First-principles data

Q: What does DFT (PBEsol) give for a neutral Ga vacancy (13-fold site) in IrGa2 (space group P-62m) (27-atom cell, Ga-rich)?
A: The ΔEf is 1.17 eV.

Q: What does DFT (PBEsol) give for a neutral carbon-on-aluminum antisite (C_Al) in Al1 C3 Hf2 Ta1 (space group R3m) (28 atoms per supercell, pure elements as reference)?
A: The ΔEf is 3.27 eV.

Q: What does HSE06 hybrid DFT give for neutral hydrogen at an interstitial site (H_i) in Hf1 La2 O5 (space group Cmcm) (48 atoms per supercell, pure elements as reference) (remark: doubtful: it includes the strain energy of another functional's geometry)?
A: The ΔEf is 1.64 eV.

Q: What does DFT (PBEsol) give for a neutral P vacancy (site 2 of 2) in In6P2As3Sb (space group P1) (24-atom cell, from the pure elements)?
A: The ΔEf is 2.14 eV.

Q: What does HSE06 hybrid DFT give for a neutral vacancy on the mercury sublattice (V_Hg) (site 4 of 4) in Hg4 Mg1 Se1 Te4 (space group Imm2) (30 atoms per supercell, pure elements as reference) (remark: doubtful: it includes the strain energy of another functional's geometry)?
A: The ΔEf is 2.64 eV.

Task: estimate the r2SCAN+rVV10 result for the neutral titanium self-interstitial (Ti_i) in N1 Ti2 (space group P-3m1) (27-atom simulation cell, N-rich chemical potentials).
Answer: ΔEf 7.23 eV

Task: estimate the HSE06 hybrid DFT result for a neutral vacancy on the aluminum sublattice (V_Al) (site 3 of 5) in Ag1 Al7 La2 (space group P-4m2) (40 atoms per supercell, pure elements as reference) (remark: doubtful: it includes the strain energy of another functional's geometry).
Answer: ΔEf 0.78 eV

Q: What does r2SCAN meta-GGA give for a neutral vacancy on the selenium sublattice (V_Se) in As3 La4 Se1 (space group P2/c) (32 atoms per supercell, pure elements as reference)?
A: The ΔEf is 5.25 eV.

Q: What does DFT (PBEsol) give for a neutral vacancy on the gallium sublattice (V_Ga) (site 2 of 3) in As3 Ga3 In1 P1 (space group R3m) (32 atoms per supercell, pure elements as reference)?
A: The ΔEf is 3.50 eV.

Q: What does SevenNet-l3i5 (machine-learned potential) give for a neutral cobalt-on-titanium antisite (Co_Ti) in Al5 Co4 Ti1 (space group P4/mmm) (40 atoms per supercell, pure elements as reference)?
A: The ΔEf is 0.36 eV.

Task: estimate the r2SCAN+SOC result for the neutral barium self-interstitial (Ba_i) in Ba1 In2 Pd1 Pt1 (space group P4/nmm) (30 atoms per supercell, pure elements as reference) (remark: doubtful: it includes the strain energy of another functional's geometry).
Answer: ΔEf 2.22 eV

Task: estimate the HSE06 hybrid DFT result for a neutral indium-on-yttrium antisite (In_Y) in In7 Y1 (space group Fm-3m) (32-atom simulation cell, Y-rich chemical potentials) (remark: doubtful: it includes the strain energy of another functional's geometry).
Answer: ΔEf 2.45 eV

Q: What does DFT (PBEsol) give for a neutral vacancy on the chlorine sublattice (V_Cl) in a sheet of Cl2 Pd1 (36-atom simulation cell, Pd-rich chemical potentials)?
A: The ΔEf is 1.52 eV.

Task: estimate the DFT (PBEsol) result for a neutral K-on-Fr antisite in Fr2KYBr6 (space group Fm-3m) (40-atom cell, from the pure elements).
Answer: ΔEf 0.46 eV

Task: estimate the r2SCAN meta-GGA result for a neutral Ba vacancy in Ba2LaFeO6 (space group Fm-3m) (30-atom cell, from the pure elements) (remark: not the ground state).
Answer: ΔEf 8.87 eV

Q: What does DFT-LDA give for a neutral vacancy on the zinc sublattice (V_Zn) (site 4 of 4) in ordered ZnS0.75Te0.25 (space group R3m) (32 atoms per supercell, pure elements as reference) (remark: doubtful: it includes the strain energy of another functional's geometry)?
A: The ΔEf is 3.04 eV.